Fe2 Ge1 Mn1 in F-43m, no. 216, (110) slab, 7.9 Å slab; HSE06; net magnetic moment μ: 2.2 μ_B/atom
Fe2 Ga1 Ti1 in Fm-3m, no. 225, (110) slab, 6.1 Å slab; LDA; net magnetic moment μ: 0.4 μ_B/atom